Calculated properties

transition-state theory on rev-vdW-DF2//r2SCAN+rVV10 run on OH-terminated amorphous HfO₂ (6.7 OH nm⁻²), reaction O-H* + HfCl4 → O-HfCl3* + HCl at a full inhibitor layer of methanethiol (bound by MeSH + OH* → CH3S* + H2O; 3.3 per nm²), in-plane cell area 1.19 nm², pressure of the gas 10 Pa (remark: not checked against measurements; one patch of a glass that a learned potential made; with estimated vibrations) finished: Arrhenius activation energy of the reaction from the adsorbed state (250 °C) = 0.55 eV, log10 of the rate constant of the reaction from the adsorbed state in s⁻¹ (250 °C) = 7.8, log10 of the reverse rate constant in s⁻¹ (250 °C) = 6.7, Arrhenius activation energy of desorption of the gaseous product (250 °C) = 0.34 eV, log10 of the rate constant of desorption of the gaseous product in s⁻¹ (250 °C) = 10.9, log10 of the reaction probability per collision (250 °C) = 0.0